First-principles data

| Crystal | Symmetry | Theory | Volume per atom [A^3/atom] |
|---|---|---|---|
| monoclinic Ra₂SrUO₆ | P2₁/c, #14 | r2SCAN meta-GGA | 18.0 |
| triclinic CoCm₂(SO₄)₂(TeO₃)₂ | P-1, #2 | r2SCAN+U | 14.3 |
| tetragonal YAgIn₅ | P4/mmm, #123 | r2SCAN meta-GGA | 24.6 |
| LaCo2Ga3 | Cmcm | r2SCAN meta-GGA | 16.8 |
| rhombohedral Mg₂CrV₃O₈ | R-3, #148 | r2SCAN+U | 10.6 |
| orthorhombic LaHo₂TaO₇ | Cmcm, #63 | r2SCAN meta-GGA | 13.6 |
| monoclinic Cu₂AgAu₂Zn₂ | C2/m, #12 | r2SCAN meta-GGA | 14.8 |
| SrPtF6 | R-3 | r2SCAN meta-GGA | 15.7 |
| PuPdPH | P-6m2 | r2SCAN meta-GGA | 15.0 |
| SrYRu2Si2 | P4mm | r2SCAN meta-GGA | 21.5 |
| NaV(NH3)O3 | P63 | r2SCAN meta-GGA | 10.6 |
| tetragonal Cs₃Re₂OF₁₀ | I4/mmm, #139 | r2SCAN meta-GGA | 20.7 |